HSE06 run on trigonal SrRu2O6 in P-31m finished: volume = 13.5 Å³ per atom
r²SCAN run on tetragonal FeIr4Ge3 in P4/mmm (remark: doubtful) finished: volume = 14.2 Å³ per atom